Computed values

formula, space group, theory, remark, enthalpy of formation [eV per atom]
monoclinic WLuN3, "C2/m, monoclinic", MACE-MPA-0 (machine-learned potential), doubtful: it relaxed to a cell whose proportions differ from the given one's by over 8%, -1.07
monoclinic Sn2InAu8, "C2/m, monoclinic", PBEsol, -, -0.07
Ag3InSn2, P6/mmm, MACE-MPA-0 (machine-learned potential), -, 0.05
orthorhombic Li3PtNb2, "Pmm2, orthorhombic", OFR2, doubtful: it includes the strain energy of another functional's geometry, 0.14
rhombohedral SnSTe, "R-3m, rhombohedral", LAK, doubtful: it includes the strain energy of another functional's geometry, -0.14
MgCdZnSe3, Imm2, PET-OMAD-S (machine-learned potential), -, -0.80
tetragonal ZnNiCr2, "P4/mmm, tetragonal", r²SCAN, -, 0.02
trigonal AgTiB, "P-3m1, trigonal", MACE-MPA-0 (machine-learned potential), -, -0.50
monoclinic RuCo4Rh3, "Cm, monoclinic", r²SCAN, doubtful, 0.07
tetragonal Al4RhLaSi2, "P4/mmm, tetragonal", PET-MAD-S 1.6 (machine-learned potential), -, -0.72
monoclinic Ni5Nb, "C2/m, monoclinic", PBEsol, -, -0.21
trigonal Ni2ZnBr6, "P-31m, trigonal", rVV10, -, -0.80